r²SCAN+rVV10 with HSE06 band edges gives Cs3Pr2PmS6 (cesium praseodymium promethium sulfide) in C2/m, No. 12 a p-type doping limit above the VBM of 0.07 eV and an EC − EF at the n-type dopability limit of -0.89 eV.

r²SCAN with HSE06 band edges predicts that K2Ca6Si4O15 in P2/c, No. 13 (remark: only lower bounds) has a p-type doping limit above the VBM of 1.66 eV and an EC − EF at the n-type dopability limit of 2.05 eV.

r²SCAN with HSE06 band edges predicts that GaAl2N3 (gallium aluminum nitride) in Cc, No. 9 has a p-type doping limit above the VBM of 0.30 eV and an EC − EF at the n-type dopability limit of -0.58 eV.

r²SCAN with HSE06 band edges gives tetragonal strontium hafnate in I4/mcm, No. 140 (remark: The perfect crystal gains by a distortion that a defect or a carrier set off in another calculation, so it is probably unstable at 0 K, and these numbers are for the undistorted form) a p-type doping limit above the VBM of 0.89 eV and an EC − EF at the n-type dopability limit of 0.14 eV.